DFT results

crystal	space group	theory	remark	highest-frequency Γ mode without LO–TO splitting [cm^-1]
MgCdZnO3	P-3m1	r2SCAN	without LO-TO splitting	614